crystal	symmetry	case	method	remark	surface formation energy [J/m^2]
(10-10) trigonal Zr6CO2 surface	No. 162	14.6-Å-thick slab	r2SCAN+rVV10	doubtful: it includes the strain energy of another functional's geometry	1.89
(110) orthorhombic V2Cr2GaSe8 surface	No. 44	5.0-Å-thick slab	CHGNet 0.3.0 (machine-learned potential)	-	0.13
LaSc2Al3	P4/mmm	(110) surface, 4.9 Å film	PBEsol	-	1.19
(110) tetragonal ZrV4Ru5 surface	No. 123	4.2-Å-thick slab	optB88-vdW	doubtful: it includes the strain energy of another functional's geometry	2.47
(110) tetragonal Mg5Pd4Sn surface	No. 123	4.4-Å-thick slab	r2SCAN	-	1.02
(11-20) rhombohedral Ba2PdSe surface	No. 166	4.6-Å-thick slab	r2SCAN	-	0.51
NaHg	Cmcm	(001) surface, 7.7 Å film	PBEsol	-	0.34
(11-20) rhombohedral RbScS2 surface	No. 166	9.5-Å-thick slab	PET-OMat-S (machine-learned potential)	-	0.45
(100) tetragonal CaZrP surface	No. 129	18.5-Å-thick slab	r2SCAN	-	1.27
(010) monoclinic Ba4SrAu surface	No. 11	12.5-Å-thick slab	MS0	doubtful: it includes the strain energy of another functional's geometry	0.34
(110) orthorhombic Ba3Pb5 surface	No. 63	14.0-Å-thick slab	PBEsol	-	0.48
(110) rutile VO2 surface	No. 136	9.6-Å-thick slab	vdW-DF2	doubtful: it includes the strain energy of another functional's geometry	0.61
(010) monoclinic Hf2Se3 surface	No. 15	11.1-Å-thick slab	PBEsol	-	0.71
(10-10) rhombohedral BaCu2Al surface	No. 166	7.4-Å-thick slab	LDA	doubtful: it includes the strain energy of another functional's geometry	1.35
(110) tetragonal Ir3ZnGa2 surface	No. 123	6.4-Å-thick slab	TM	doubtful: it includes the strain energy of another functional's geometry	2.22
(11-20) rhombohedral Ba2PtCu surface	No. 160	8.9-Å-thick slab	HSE06	doubtful: it includes the strain energy of another functional's geometry	0.51